Relaxed structures from a DFT study of N on O's site next to a vacancy of O in Sc2O3 (Ia-3)

They can include metastable forms, forms that only their symmetry keeps from distorting, and reference structures, such as a clean host or a free molecule. Many lattices were held, and may come from another functional. Learned potentials proposed many of the starting structures, and made any amorphous part.

A supercell with the defect (1 N, 46 O and 32 Sc atoms, charge +1), relaxed in r2SCAN:
79
Lattice="0 9.8337 0 0 0 -9.8337 -9.8337 0 0" pbc="T T T"
Sc -4.912 0.029 -9.829
Sc -7.376 2.802 -9.826
Sc -0.099 0.142 -9.711
Sc -7.193 7.633 -9.67
O -6.314 1.283 -8.894
O -3.517 3.631 -8.891
O -1.406 8.61 -8.857
O -8.393 6.196 -8.85
O -8.527 8.878 -8.621
O -0.969 1.444 -8.524
O -8.87 3.505 -8.54
O -6.198 3.972 -8.451
O -3.993 6.296 -8.53
O -5.807 8.444 -8.499
O -3.636 0.946 -8.449
O -1.278 5.887 -8.417
Sc -4.913 2.474 -7.724
Sc -9.829 7.376 -7.739
Sc -7.024 0.016 -7.375
Sc -7.711 4.905 -7.373
Sc -2.801 4.933 -7.383
Sc -2.128 0.018 -7.335
Sc -9.82 2.487 -7.014
Sc -4.897 7.346 -6.99
O -8.544 0.911 -6.331
O -1.281 3.97 -6.318
O -6.204 5.86 -6.289
O -3.626 8.9 -6.301
O -5.856 1.387 -6.223
O -3.972 3.53 -6.205
O -8.885 6.333 -6.201
O -0.914 8.462 -6.201
O -8.432 3.62 -5.865
O -3.52 6.214 -5.851
O -1.369 1.294 -5.834
O -6.332 8.559 -5.838
Sc -7.352 2.136 -4.952
Sc -4.896 0.007 -4.931
Sc -0.001 0.02 -4.898
Sc -2.447 2.826 -4.91
Sc -9.819 4.893 -4.947
Sc -4.899 4.919 -4.909
Sc -7.363 7.02 -4.893
Sc -2.469 7.746 -4.935
O -3.509 1.293 -3.979
O -6.286 3.626 -3.988
O -1.404 6.186 -4.048
O -8.419 8.551 -3.756
O -8.853 1.434 -3.656
O -0.927 3.529 -3.628
O -8.531 5.807 -3.571
O -5.856 6.3 -3.616
O -3.996 8.445 -3.628
O -1.305 8.906 -3.553
O -6.157 0.972 -3.54
O -3.604 3.996 -3.521
Sc -0.097 7.264 -2.962
Sc -4.872 2.501 -2.816
Sc -7.606 0.134 -2.53
Sc -7.025 4.889 -2.464
Sc -2.819 9.821 -2.461
Sc -2.077 4.954 -2.43
Sc -0.006 2.47 -2.118
Sc -4.924 7.357 -2.104
O -1.296 0.93 -1.373
O -8.529 3.924 -1.398
O -3.614 5.87 -1.392
O -3.985 1.396 -1.292
O -5.85 3.508 -1.293
N -0.81 6.472 -1.275
O -6.362 8.837 -1.334
O -8.466 1.184 -0.956
O -1.385 3.644 -0.942
O -6.289 6.171 -0.933
O -3.586 8.561 -0.944
Sc -2.493 2.142 -0.018
Sc -4.886 4.905 -0.004
Sc -9.824 4.978 -0.037
Sc -2.414 7.065 -0.021

A supercell with the defect (1 N, 46 O and 32 Sc atoms, charge +1), relaxed in HSE06:
79
Lattice="0 9.8337 0 0 0 -9.8337 -9.8337 0 0" pbc="T T T"
Sc -4.912 0.029 -9.828
Sc -7.373 2.804 -9.826
Sc -0.098 0.148 -9.704
Sc -7.189 7.63 -9.667
O -6.312 1.284 -8.891
O -3.518 3.631 -8.888
O -1.401 8.611 -8.855
O -8.392 6.197 -8.849
O -8.526 8.874 -8.625
O -3.636 0.95 -8.451
O -0.973 1.444 -8.521
O -8.866 3.506 -8.54
O -6.197 3.969 -8.452
O -3.988 6.295 -8.53
O -5.809 8.447 -8.495
O -1.276 5.889 -8.42
Sc -4.912 2.475 -7.722
Sc -9.829 7.375 -7.74
Sc -7.023 0.018 -7.373
Sc -7.709 4.905 -7.374
Sc -2.799 4.934 -7.383
Sc -2.13 0.017 -7.336
Sc -9.822 2.487 -7.014
Sc -4.896 7.347 -6.991
O -8.544 0.913 -6.329
O -1.282 3.967 -6.316
O -6.204 5.863 -6.287
O -3.626 8.898 -6.297
O -5.86 1.386 -6.222
O -3.969 3.533 -6.206
O -8.882 6.33 -6.203
O -0.917 8.463 -6.202
O -8.433 3.62 -5.87
O -3.523 6.215 -5.855
O -1.369 1.293 -5.837
O -6.332 8.559 -5.838
Sc -7.353 2.139 -4.951
Sc -4.897 0.008 -4.929
Sc -0.004 0.02 -4.9
Sc -2.448 2.826 -4.91
Sc -9.82 4.892 -4.949
Sc -4.899 4.919 -4.91
Sc -7.363 7.018 -4.894
Sc -2.471 7.745 -4.935
O -3.511 1.294 -3.975
O -6.286 3.627 -3.985
O -1.404 6.183 -4.05
O -8.851 1.43 -3.658
O -8.424 8.547 -3.745
O -0.929 3.529 -3.629
O -8.531 5.808 -3.577
O -5.859 6.297 -3.615
O -3.994 8.449 -3.627
O -1.306 8.901 -3.554
O -6.159 0.977 -3.541
O -3.605 3.993 -3.525
Sc -0.1 7.258 -2.963
Sc -4.873 2.501 -2.816
Sc -7.608 0.136 -2.532
Sc -7.025 4.891 -2.464
Sc -2.819 9.821 -2.46
Sc -2.077 4.952 -2.431
Sc -0.006 2.471 -2.12
Sc -4.922 7.356 -2.106
O -1.295 0.931 -1.367
O -8.526 3.921 -1.397
O -3.613 5.873 -1.392
O -3.983 1.394 -1.292
O -5.85 3.514 -1.294
N -0.812 6.465 -1.279
O -6.369 8.835 -1.332
O -8.469 1.185 -0.961
O -1.383 3.641 -0.947
O -6.282 6.175 -0.934
O -3.591 8.561 -0.947
Sc -2.493 2.144 -0.017
Sc -4.883 4.907 -0.003
Sc -9.824 4.977 -0.038
Sc -2.41 7.064 -0.025

A supercell with the defect (1 N, 46 O and 32 Sc atoms, charge +1), relaxed in PBEsol:
79
Lattice="0 9.8337 0 0 0 -9.8337 -9.8337 0 0" pbc="T T T"
Sc -4.911 0.031 -9.83
Sc -7.374 2.807 -9.825
Sc -0.098 0.149 -9.705
Sc -7.185 7.639 -9.665
O -6.311 1.284 -8.891
O -3.519 3.631 -8.889
O -8.397 6.197 -8.851
O -1.399 8.61 -8.857
O -8.523 8.875 -8.622
O -3.635 0.948 -8.454
O -0.973 1.444 -8.52
O -8.867 3.507 -8.538
O -6.198 3.969 -8.453
O -3.991 6.294 -8.528
O -5.803 8.448 -8.496
O -1.277 5.889 -8.423
Sc -4.912 2.474 -7.729
Sc -9.827 7.376 -7.747
Sc -7.018 0.019 -7.371
Sc -7.717 4.906 -7.375
Sc -2.806 4.934 -7.383
Sc -2.123 0.016 -7.334
Sc -9.82 2.488 -7.007
Sc -4.897 7.345 -6.983
O -8.543 0.914 -6.327
O -1.282 3.969 -6.314
O -6.205 5.862 -6.287
O -3.625 8.9 -6.298
O -5.857 1.385 -6.223
O -3.97 3.534 -6.207
O -8.884 6.328 -6.203
O -0.916 8.463 -6.203
O -8.434 3.619 -5.867
O -3.522 6.215 -5.852
O -1.368 1.293 -5.834
O -6.328 8.558 -5.838
Sc -7.353 2.132 -4.952
Sc -4.895 0.007 -4.93
Sc -0.002 0.019 -4.898
Sc -2.447 2.832 -4.909
Sc -9.818 4.892 -4.946
Sc -4.901 4.919 -4.91
Sc -7.365 7.015 -4.893
Sc -2.47 7.752 -4.935
O -3.514 1.295 -3.976
O -6.286 3.627 -3.986
O -1.402 6.185 -4.049
O -8.423 8.55 -3.755
O -8.853 1.431 -3.658
O -0.928 3.53 -3.626
O -8.532 5.809 -3.572
O -5.859 6.298 -3.616
O -3.995 8.45 -3.628
O -1.308 8.902 -3.554
O -6.16 0.978 -3.543
O -3.606 3.995 -3.527
Sc -0.103 7.259 -2.964
Sc -4.873 2.504 -2.822
Sc -7.61 0.135 -2.535
Sc -7.02 4.891 -2.463
Sc -2.824 9.821 -2.461
Sc -2.073 4.953 -2.426
Sc -0.005 2.469 -2.113
Sc -4.923 7.356 -2.1
O -1.297 0.93 -1.366
O -8.528 3.922 -1.396
O -3.616 5.872 -1.389
O -3.985 1.394 -1.293
O -5.85 3.514 -1.294
N -0.827 6.449 -1.285
O -6.361 8.836 -1.331
O -8.466 1.187 -0.961
O -1.382 3.64 -0.943
O -6.284 6.173 -0.933
O -3.587 8.561 -0.948
Sc -2.495 2.137 -0.018
Sc -4.885 4.906 -0.003
Sc -9.826 4.975 -0.039
Sc -2.414 7.058 -0.023

A supercell with the defect (1 N, 46 O and 32 Sc atoms, charge +1), relaxed in RPBE:
79
Lattice="0 9.8337 0 0 0 -9.8337 -9.8337 0 0" pbc="T T T"
Sc -4.914 0.027 -9.831
Sc -7.377 2.799 -9.827
Sc -0.102 0.135 -9.718
Sc -7.2 7.635 -9.679
O -6.323 1.277 -8.899
O -3.508 3.633 -8.894
O -8.388 6.192 -8.855
O -1.415 8.611 -8.858
O -8.532 8.877 -8.624
O -0.967 1.449 -8.53
O -8.873 3.497 -8.544
O -3.995 6.303 -8.534
O -5.806 8.434 -8.504
O -3.64 0.941 -8.444
O -6.195 3.973 -8.444
O -1.273 5.881 -8.409
Sc -4.913 2.472 -7.725
Sc -9.828 7.377 -7.741
Sc -7.028 0.013 -7.377
Sc -7.71 4.905 -7.374
Sc -2.801 4.933 -7.383
Sc -2.128 0.019 -7.334
Sc -9.82 2.486 -7.013
Sc -4.897 7.344 -6.99
O -8.551 0.904 -6.341
O -1.278 3.974 -6.323
O -6.2 5.856 -6.296
O -3.63 8.902 -6.309
O -5.855 1.391 -6.222
O -3.975 3.521 -6.201
O -8.887 6.343 -6.196
O -0.909 8.453 -6.196
O -8.424 3.623 -5.863
O -1.376 1.29 -5.83
O -3.509 6.21 -5.848
O -6.345 8.563 -5.834
Sc -7.351 2.135 -4.952
Sc -9.833 0.018 -4.897
Sc -4.897 0.007 -4.932
Sc -2.446 2.828 -4.909
Sc -9.818 4.897 -4.944
Sc -4.898 4.92 -4.91
Sc -7.365 7.022 -4.89
Sc -2.467 7.748 -4.932
O -3.502 1.291 -3.983
O -6.293 3.629 -3.993
O -1.407 6.188 -4.04
O -8.857 1.44 -3.662
O -8.41 8.549 -3.748
O -0.922 3.524 -3.63
O -8.534 5.805 -3.558
O -5.851 6.307 -3.621
O -4 8.439 -3.632
O -6.151 0.971 -3.531
O -3.604 4.004 -3.513
O -1.299 8.911 -3.539
Sc -0.092 7.271 -2.947
Sc -4.87 2.504 -2.818
Sc -7.608 0.134 -2.527
Sc -7.024 4.888 -2.464
Sc -2.822 9.82 -2.461
Sc -2.072 4.958 -2.426
Sc -0.007 2.468 -2.119
Sc -4.925 7.357 -2.104
O -1.292 0.924 -1.384
O -8.532 3.923 -1.406
O -3.614 5.87 -1.399
O -3.99 1.401 -1.29
O -5.846 3.5 -1.289
N -0.798 6.487 -1.26
O -6.362 8.833 -1.345
O -8.46 1.177 -0.952
O -1.392 3.649 -0.938
O -6.298 6.165 -0.934
O -3.58 8.564 -0.942
Sc -2.494 2.14 -0.02
Sc -4.886 4.905 -0.004
Sc -9.823 4.979 -0.038
Sc -2.412 7.064 -0.02
